DFT results

With LDA on r2SCAN+rVV10 geometries, we obtain for an isolated slab with 7 metal-atom layers built from bulk P21/c ZrO₂ in the (1̄01) orientation (pristine surface) (remark: not checked against measurements) a surface formation energy (mean of both faces) of 1.5 J/m², an energy with respect to the bulk monoclinic (P21/c) phase of 471.8 meV per cation and an absolute difference in E_vac between the top and bottom surfaces of 0.00 eV.